Calculated properties

Formula	Symmetry	Theory	Formation energy [eV/atom]
Mg4TeSeS2	No. 8	revPBE	-1.25